Calculated properties

SrBiFeTiO6 [R3] / PBEsol (remark: not the ground state) / cell volume per atom 12 Å^3/atom
ZrW2C2 [Immm] / r2SCAN+SOC / ΔE_f -0.3 eV/atom
rhombohedral Sn₃C₆Si₅ [R3m] / PET-MAD-S 1.6 (machine-learned potential) / lowest optical phonon frequency at Γ (imaginary shown as negative) 13.28 cm-1
rhombohedral lutetium sulfide Lu₂S₃ [R-3m] / N12-SX / calculated minimum direct band gap 3.523 eV
NbZrW2C4 [Imma], Imma order with 62% unlike pairs / r2SCAN+rVV10+SOC / mean density of states in a window of roughly ±0.4 eV centred on E_F 0.378 states/eV per atom
monoclinic MnCo₂Pt₈ intermetallic [C2/m], -3% isotropic strain within the (100) plane / PBEsol / mean density of states in a window of roughly ±0.4 eV centred on E_F 1.115 states/eV per atom / spin polarization ratio near the Fermi energy -16.14 % / largest local magnetic moment (spin contribution) 3.452 μB / strain energy E_s 28.72 meV/atom / average in-plane stress (tensile positive) -11.35 GPa
triclinic Zn₆S₂Te₃Se [P1], at 4 GPa / PBEsol / calculated minimum direct band gap 1.403 eV
Ta4Co7Ag [R-3m], -2% uniaxial strain along [1-100] / PBEsol / magnetization M 0.0 μ_B/atom
triclinic nickel tantalum bromide NiTa₂Br₁₂ [P-1] / r²SCAN (remark: doubtful: it includes the strain energy of another functional's geometry) / ΔE_f -1.1 eV/atom
tetragonal yttrium manganese platinum arsenide Y₂MnPt₄As₃ [P-4m2], lattice parameters set to Y₂MnNi₄As₃ values / PBEsol+DMFT / largest persistent d-electron local moment in the paramagnet 3.122 μB / largest unscreened (instantaneous) d-shell local moment 3.355 μB
tetragonal scandium lead tantalum oxide ScPb₂TaO₆ [P4/mcc] / HSE06 / ΔE vs. I4/m order 25.97 meV/atom
WCu5 [P-62m], on the lattice of WNi5 / r²SCAN / average nearest-neighbour interatomic distance 2.493 Å / mean bond length between the Cu site and its 12 nearest neighbours 2.512 Å